Task: estimate the vdW-DF2 result for Ni$_4$Au$_2$Sn$_7$ (C2/m, no. 12).
Answer: density of states within about 0.4 eV of the Fermi level 0.396 states/eV per atom

Task: estimate the optPBE-vdW result for Hg incorporated on the Al sublattice in Au$_7$Al$_3$ (P6$_3$mc, no. 186) (1 in 12).
Answer: density of states within about 0.4 eV of the Fermi level 0.284 states/eV per atom

Q: What does rMS-RPBEl give for EuHgSnS4 (Ama2)?
A: The density of states within about 0.4 eV of the Fermi level is 1.278 states/eV per atom, the spin polarisation near the Fermi level is 88.86 % and the largest spin moment on one atom is 6.568 μB.

Q: What does r2SCAN+rVV10 give for Ti$_{12}$SnPb$_3$ (Imm2, no. 44)?
A: The density of states within about 0.4 eV of the Fermi level is 1.079 states/eV per atom and the energy of mixing from Ti3Sn and Ti3Pb in the Cmcm structure is 0.264 meV/atom.

Task: estimate the optB86b-vdW result for ordered Hf$_2$Sn$_{0.5}$Ge$_{0.5}$ (P4/mcc, no. 124).
Answer: density of states within about 0.4 eV of the Fermi level 0.491 states/eV per atom

Q: What does MS1 give for Nb4RuRhAl6 (P-3m1) (remark: doubtful: the average over energy may be far from the value at the Fermi level itself, and can even change the other way)?
A: The density of states within about 0.4 eV of the Fermi level is 0.580 states/eV per atom.

Task: estimate the HSE12 result for Hf incorporated on the Zr sublattice in ZrNbAl$_4$ (F$\bar{4}$3m, no. 216) (1 in 4).
Answer: density of states within about 0.4 eV of the Fermi level 0.312 states/eV per atom

Task: estimate the r2SCAN result for a neutral Be vacancy (14-fold site) in Be$_{12}$Mo (I4/mmm, no. 139) (52-atom cell).
Answer: density of states within about 0.4 eV of the Fermi level 0.171 states/eV per atom

Q: What does vdW-DF2 give for a neutral Sr vacancy in SrZn$_3$Ga (I4mm, no. 107) (25-atom cell)?
A: The density of states within about 0.4 eV of the Fermi level is 0.445 states/eV per atom.

Q: What does HSE06 give for Ca incorporated on the Pd sublattice in PdAl$_2$ (Fm$\bar{3}$m, no. 225) (7.69% Ca)?
A: The density of states within about 0.4 eV of the Fermi level is 0.288 states/eV per atom.

Q: What does vdW-DF3-opt2 give for a neutral Ba vacancy (8-fold site) in Ba$_2$AlTe$_4$ (P2$_1$/m, no. 11) (28-atom cell) (remark: doubtful: the cells may differ in a second way, such as a distortion that only some of them made, so their differences needn't come from the stated change)?
A: The density of states within about 0.4 eV of the Fermi level is 0.587 states/eV per atom.

Q: What does BEEF-vdW give for Si incorporated on the Al sublattice (8-fold site) in ScCu$_4$ZnAl$_2$ (P4/mmm, no. 123) (1 in 8)?
A: The density of states within about 0.4 eV of the Fermi level is 0.397 states/eV per atom.

Q: What does PBEsol give for Zn incorporated on the Pd sublattice (site 4 of 4) in Pd$_9$GaSn$_2$ (P4/mmm, no. 123) (11.1% Zn)?
A: The density of states within about 0.4 eV of the Fermi level is 0.286 states/eV per atom.

Q: What does HISS give for a neutral Ti-on-Zr antisite in Zr2Ti3C5 (R-3m) (40-atom cell)?
A: The density of states within about 0.4 eV of the Fermi level is 0.090 states/eV per atom.

Q: What does r2SCAN+SOC give for HfTi$_5$In$_6$ (Immm, no. 71)?
A: The density of states within about 0.4 eV of the Fermi level is 0.732 states/eV per atom.

Task: estimate the r2SCAN result for LaCo$_2$Ga$_5$ (Immm, no. 71).
Answer: density of states within about 0.4 eV of the Fermi level 0.531 states/eV per atom, shear modulus (Hill average) 50.14 GPa, Young's modulus (Hill average) 128.2 GPa, Poisson's ratio (Hill average) 0.279, longitudinal speed of sound in a polycrystal 4.674 km/s and transverse speed of sound in a polycrystal 2.589 km/s

Task: estimate the vdW-DF-C09 result for Ag incorporated on the Mg sublattice (14-fold site) in Mg$_4$Zn$_3$ (P6/mmm, no. 191) (1 in 24).
Answer: density of states within about 0.4 eV of the Fermi level 0.310 states/eV per atom

Task: estimate the rMS-RPBEl result for neutral Zr on the Ni site (6-fold site) in LaZrNi$_8$B$_2$ (P6/mmm, no. 191) (36-atom cell).
Answer: density of states within about 0.4 eV of the Fermi level 0.560 states/eV per atom

Q: What does optB86b-vdW give for S substituting for As in In3AlN3As (P3m1) (1 in 4)?
A: The density of states within about 0.4 eV of the Fermi level is 0.055 states/eV per atom.

Task: estimate the WC result for Hf$_3$Zr$_3$CoIn$_2$ (P$\bar{6}$2m, no. 189).
Answer: density of states within about 0.4 eV of the Fermi level 1.060 states/eV per atom

Task: estimate the r2SCAN+SOC result for Cd substituting for Ga in ZrNi4Ga (F-43m) (1 in 4).
Answer: density of states within about 0.4 eV of the Fermi level 0.772 states/eV per atom

Q: What does OFR2 give for the neutral Ir self-interstitial in IrAl$_5$ (I4/mcm, no. 140) (48-atom cell)?
A: The density of states within about 0.4 eV of the Fermi level is 0.277 states/eV per atom.

Task: estimate the rVV10 result for neutral Te on the S site (site 3 of 3) in ordered PdTe$_{1.25}$S$_{0.75}$ (P3m1, no. 156) (36-atom cell).
Answer: density of states within about 0.4 eV of the Fermi level 0.500 states/eV per atom

Q: What does mBEEF give for Bi incorporated on the As sublattice (4-fold site) in La$_2$Pd$_4$As$_3$Te (P$\bar{4}$m2, no. 115) (8.33% Bi)?
A: The density of states within about 0.4 eV of the Fermi level is 0.440 states/eV per atom.

Q: What does r2SCAN give for Ir incorporated on the Pt sublattice in Ti$_2$Pt$_2$Pd (P4/mbm, no. 127) (1 in 12)?
A: The density of states within about 0.4 eV of the Fermi level is 0.607 states/eV per atom.

Q: What does PBEsol give for the (0001) surface of Pd2Se3 (R-3c) (8.2 Å film)?
A: The density of states within about 0.4 eV of the Fermi level is 0.730 states/eV per atom.

Q: What does HSE06 give for S incorporated on the C sublattice in CV$_2$ (P$\bar{3}$m1, no. 164) (1 in 9)?
A: The density of states within about 0.4 eV of the Fermi level is 0.390 states/eV per atom.

Task: estimate the r2SCAN+SOC result for SrPt$_3$Si$_2$ (P6/mmm, no. 191).
Answer: density of states within about 0.4 eV of the Fermi level 0.436 states/eV per atom

Task: estimate the HSE06 result for a neutral Mg-on-Y antisite (site 1 of 2) in MgY8S4 (C2/m) (26-atom cell).
Answer: density of states within about 0.4 eV of the Fermi level 0.545 states/eV per atom

Q: What does WC give for UW$_3$N$_8$ (Pm$\bar{3}$m, no. 221)?
A: The density of states within about 0.4 eV of the Fermi level is 0.584 states/eV per atom.

Q: What does PBEsol give for a neutral Pt vacancy (site 1 of 5) in ordered Ta$_{0.5}$Nb$_{0.5}$Pt$_7$ (P4/mmm, no. 123) (32-atom cell)?
A: The density of states within about 0.4 eV of the Fermi level is 0.890 states/eV per atom.

Task: estimate the HSE06 result for ScPdSn (P-62c) (remark: doubtful).
Answer: density of states within about 0.4 eV of the Fermi level 0.305 states/eV per atom